DFT results

According to MACE-MPA-0 (machine-learned potential), Nb2BiKO6 (space group Fm-3m) has a longitudinal sound velocity v_l (polycrystalline) of 6.107 km/s, a v_t (polycrystal) of 3.136 km/s and a Debye temperature from elastic constants of 438.2 K.

At the MACE-MPA-0 (machine-learned potential) level, NbZrBa2O6 (space group Fm-3m) shows a longitudinal sound velocity v_l (polycrystalline) of 6.361 km/s, a v_t (polycrystal) of 3.491 km/s and a Debye temperature from elastic constants of 471.2 K.

At the DFT (r2SCAN) level, 2H-Si0.5Ge0.5 shows a longitudinal sound velocity v_l (polycrystalline) of 6.576 km/s, a v_t (polycrystal) of 4.033 km/s and a Debye temperature from elastic constants of 478.2 K.

At the DFT (LDA) level, ZnCa3O4 (space group R-3m) shows a longitudinal sound velocity v_l (polycrystalline) of 7.157 km/s, a v_t (polycrystal) of 3.733 km/s and a Debye temperature from elastic constants of 541.1 K.

At the DFT-PBE level, Bi3Lu4P (space group Pm-3m) (on the lattice of Lu4Sb3P) (remark: doubtful) shows a longitudinal sound velocity v_l (polycrystalline) of 3.605 km/s, a v_t (polycrystal) of 2.059 km/s and a Debye temperature from elastic constants of 228.3 K.

According to EAM (force field), TiTaFe2 (space group Fm-3m) has a longitudinal sound velocity v_l (polycrystalline) of 4.854 km/s, a v_t (polycrystal) of 2.342 km/s and a Debye temperature from elastic constants of 326.8 K.

At the PET-OMat-S (machine-learned potential) level, Cd3SrO4 (space group Pm-3m) (on the lattice of SrEu3O4) shows a longitudinal sound velocity v_l (polycrystalline) of 3.955 km/s, a v_t (polycrystal) of 2.196 km/s and a Debye temperature from elastic constants of 284.8 K.

According to MACE-MPA-0 (machine-learned potential), Nb2Cd2O7 (space group Fd-3m) has a longitudinal sound velocity v_l (polycrystalline) of 6.524 km/s, a v_t (polycrystal) of 3.528 km/s and a Debye temperature from elastic constants of 493.0 K.

At the SevenNet-l3i5 (machine-learned potential) level, NaCl-type SnSe shows a longitudinal sound velocity v_l (polycrystalline) of 3.600 km/s, a v_t (polycrystal) of 1.903 km/s and a Debye temperature from elastic constants of 209.0 K. In the lab, SnSe (Pnma) shows a transverse speed of sound of 1250 m/s (ultrasonic pulse echo). In the lab, SnSe (orthorhombic distorted rock salt, Pnma) shows a Debye temperature of 188 K (300 K). In the lab, SnSe (α, Pnma) shows a longitudinal speed of sound of 2717 m/s, or 2.717 km/s.

At the WC level, PdLi (space group R-3m) shows a longitudinal sound velocity v_l (polycrystalline) of 4.443 km/s, a v_t (polycrystal) of 2.231 km/s and a Debye temperature from elastic constants of 312.5 K.

According to DFT (LDA), Mg2Pb (space group Fm-3m) has a longitudinal sound velocity v_l (polycrystalline) of 3.714 km/s, a v_t (polycrystal) of 2.142 km/s and a Debye temperature from elastic constants of 240.1 K. When it is measured, the Debye temperature is 244 K (300 K).

According to DFT-PBEsol, rock-salt HgS (space group Fm-3m) has a longitudinal sound velocity v_l (polycrystalline) of 3.402 km/s, a v_t (polycrystal) of 1.466 km/s and a Debye temperature from elastic constants of 180.5 K. Measurements on HgS (cinnabar, P3121) find a longitudinal speed of sound of 2.4 km/s and a transverse speed of sound of 1.27 km/s. Measurements on HgS (phase not stated) find a Debye temperature of 152 K (calorimetric, extrapolated to 0 K).

According to PET-OMAD-S (machine-learned potential), La3Sn (space group Pm-3m) has a longitudinal sound velocity v_l (polycrystalline) of 3.181 km/s, a v_t (polycrystal) of 1.676 km/s and a Debye temperature from elastic constants of 179.2 K.

At the DFT-PBEsol level, CuCo (space group P-6m2) shows a longitudinal sound velocity v_l (polycrystalline) of 5.566 km/s, a v_t (polycrystal) of 2.788 km/s and a Debye temperature from elastic constants of 419.9 K.

At the PET-OMat-S (machine-learned potential) level, LiCNi3 (space group Pm-3m) shows a longitudinal sound velocity v_l (polycrystalline) of 6.426 km/s, a v_t (polycrystal) of 3.219 km/s and a Debye temperature from elastic constants of 491.5 K.

At the DFT-PBEsol level, cubic CdKF3 shows a longitudinal sound velocity v_l (polycrystalline) of 4.731 km/s, a v_t (polycrystal) of 2.322 km/s and a Debye temperature from elastic constants of 302.8 K.

At the GFN1-xTB (tight binding) level, rock-salt TiC (space group Fm-3m) shows a longitudinal sound velocity v_l (polycrystalline) of 9.523 km/s, a v_t (polycrystal) of 5.262 km/s and a Debye temperature from elastic constants of 815.7 K. When TiC (Fm-3m) is measured, the longitudinal speed of sound is 10.03 km/s (298 K), the transverse speed of sound is 6.1 km/s (ceramic, 96% dense, pulse-echo ultrasonic) and the Debye temperature is 841 K.

According to WC, rock-salt AlP has a longitudinal sound velocity v_l (polycrystalline) of 7.631 km/s, a v_t (polycrystal) of 4.076 km/s and a Debye temperature from elastic constants of 537.4 K. In experiments on AlP (F-43m), the Debye temperature is 687 K (300 K).

According to PET-OMAD-S (machine-learned potential), Au3Pt (space group Pm-3m) (on the lattice of Ru3Pt) has a longitudinal sound velocity v_l (polycrystalline) of 5.058 km/s, a v_t (polycrystal) of 1.970 km/s and a Debye temperature from elastic constants of 277.9 K.

According to rigid-ion Morse (force field), pyrite-type GeO2 has a longitudinal sound velocity v_l (polycrystalline) of 8.412 km/s, a v_t (polycrystal) of 4.332 km/s and a Debye temperature from elastic constants of 696.2 K. In the lab, GeO2 (amorphous) shows a Debye temperature of 309 K (low-temperature limit). In the lab, GeO2 (rutile, P42/mnm) shows a longitudinal speed of sound of 8.56 km/s (293 K, Hill average of single-crystal elastic constants, ultrasonic pulse) and a transverse speed of sound of 4.85 km/s (polycrystal).

At the PET-OMat-S (machine-learned potential) level, fcc Ti shows a longitudinal sound velocity v_l (polycrystalline) of 5.343 km/s, a v_t (polycrystal) of 2.729 km/s and a Debye temperature from elastic constants of 352.5 K. Experiment gives Ti (P63/mmc) a longitudinal speed of sound of 6130 m/s, or 6.13 km/s (293 K). Experiment gives Ti (phase not stated) a transverse speed of sound of 3125 m/s (polycrystal, 293 K, isotropic, unbounded solid). Experiment gives Ti (α, A3, P63/mmc) a Debye temperature of 415 K.

At the PET-MAD-S 1.6 (machine-learned potential) level, CuSe (space group F-43m) (on the lattice of CuS) shows a longitudinal sound velocity v_l (polycrystalline) of 5.016 km/s, a v_t (polycrystal) of 0.807 km/s and a Debye temperature from elastic constants of 106.3 K.

According to DFT-PBEsol, PdPt2Fe (space group P4/mmm) (remark: not the ground state) has a longitudinal sound velocity v_l (polycrystalline) of 4.684 km/s, a v_t (polycrystal) of 2.335 km/s and a Debye temperature from elastic constants of 322.0 K.

According to MACE-MPA-0 (machine-learned potential), AlFeLa2O6 (space group Fm-3m) has a longitudinal sound velocity v_l (polycrystalline) of 6.710 km/s, a v_t (polycrystal) of 3.874 km/s and a Debye temperature from elastic constants of 565.1 K.